DFT results

Within r2SCAN-D4//ωB97X-D3(BJ), the gas-phase dissociative ionization e⁻ + CFCl2I → CFCl2 + I⁺ + 2 e⁻ is found to have a minimum energy thermochemically required for the reaction at 0 K of 12.08 eV.
Within B2GP-PLYP-D3(BJ)//ωB97X-D3(BJ), the gas-phase dissociative ionization e⁻ + Ga(allyl)2 → Ga(allyl)⁺ + allyl + 2 e⁻ (remark: not checked against measurements) is found to have a minimum energy thermochemically required for the reaction at 0 K of 7.89 eV.
Within PBE0-D3(BJ)//ωB97X-D3(BJ), gas-phase negative ion formation via e⁻ + PtBr(CO) → Pt(CO)⁻ + Br (remark: not checked against measurements) is found to have a minimum energy thermochemically required for the reaction at 0 K of 1.59 eV.
Within ωB97M-V//ωB97X-D3(BJ), dissociative ionization of gaseous RuI₂(CO) to RuI₂⁺ + CO + 2e⁻ by electron impact (remark: not checked against measurements; a ground state's spin is unsure) is found to have a minimum energy thermochemically required for the reaction at 0 K of 10.46 eV.